Simulation summary

Task: estimate the ωB97M-V//r2SCAN+rVV10 result for MgCp2 adsorbed on bare monoclinic HfO2(-111) (intact molecule, surface coverage 0.76 nm^-2) (remark: not checked against measurements; partly dissociated, with a bond stretched by over 18%).
Answer: E_ads (negative for stable adsorption) -2.35 eV

Task: estimate the HSE06 result for Si_i in Si (silicon) (charge +1, spin 1/2, about C3v symmetry, nucleus: Si with 4 Si at 2.38 to 2.39 Å, 2.79 Å from the atom with the most spin) (remark: this charge is never the stable one; the isotropic part lacks core polarization).
Answer: weakest principal silicon-29 hyperfine coupling -91.1 MHz, intermediate-magnitude principal value of the ²⁹Si hyperfine tensor -92.4 MHz and largest-magnitude principal component of A(²⁹Si) -92.4 MHz

Task: estimate the rev-vdW-DF2//r2SCAN+rVV10 result for the removal of one surface atom as AlBr3(g) on NiAl(110) + 4.3 Br/nm² (adsorbed on the bare surface) (0.92 nm² slab cell) (remark: not checked against measurements; an upper bound).
Answer: energy of removal at the most favourable site found, using surface ligands where any are needed 3.17 eV

Task: estimate the r2SCAN result for Mn impurity at the Sigma 3 (111) symmetric tilt boundary about [1-10] in bcc Mo (most open Mo substitutional site, solute coverage 1/0.69 nm⁻²) (remark: this method missed its lab check).
Answer: E_seg vs. substitutional solute in bulk Mo (E_seg < 0: segregation favored) -0.35 eV